Computed values

When V substituting for Si in stannite Cu2ZnSiTe4 in I-42m (1 in 4) is calculated with r²SCAN+rVV10 (remark: doubtful: the moment doesn't fit the electron count, so bands are partly filled on this k-mesh), the net spin magnetic moment per cell is 1.755 μB and the largest atomic spin magnetic moment is 2.008 μB. When the point defect Re_Ru in monoclinic NaLa2RuO6 in P2_1/c (1/4 substitution) is calculated with r2SCAN meta-GGA (remark: not the ground state), the net spin magnetic moment per cell is 7 μB and the largest atomic spin magnetic moment is 1.726 μB. When a neutral Ti vacancy (site 1 of 2) in Cu2Ti3O8 in C2/m (26-atom cell) is calculated with GAM (remark: not the ground state), the net spin magnetic moment per cell is 0.085 μB and the largest atomic spin magnetic moment is 0.018 μB. We ran DFT (PBEsol) on the point defect Sr_La in monoclinic LaSbO4 in C2/c (1/8 substitution) and found that its net spin magnetic moment per cell is 1 μB and its largest atomic spin magnetic moment is 0.116 μB.